A Ga atom (bonded to 4 O; 3.73 Å from the defect) at an O vacancy holding one H (charge -1; as H on metal; the missing O was bonded to 2 In and 2 Zn; nearest metals In at 1.5 Å, In at 2.1 Å, Zn at 2.5 Å, Zn at 2.6 Å and Ga at 3.9 Å) in amorphous InGaZnO4 of low density (5.24 g/cm³) was studied in DFT (r2SCAN) (remark: not checked against measurements; a learned potential made the glass; metals trap two of the electrons, and in HSE06 such forms are almost never as stable as charge +1; without the cell's charged background, about 0.2 eV higher per unit of positive charge; with the core hole its sign may differ), where its Ga 1s binding energy shift in the initial-state approximation, relative to the Ga mean in the pristine film equals 0.02 eV and its defect-induced initial-state shift in the Ga 1s binding energy of the same atom equals -0.11 eV.